r2SCAN+U gives CoPdZrO$_{6}$ (space group P4$_{2}$nm) a D$_{calc}$ of 6.06 g/cc and an energy above the lowest-energy combination of other phases of 175 meV atom⁻¹.